Calculated properties

Pb5Sn2Te7 (space group Immm) (Immm order with 29% unlike pairs) was studied in OFR2 (remark: doubtful: it includes the strain energy of another functional's geometry), where its energy per atom referenced to the Immm-ordered phase with 48% unlike pairs equals -0.293 meV per atom.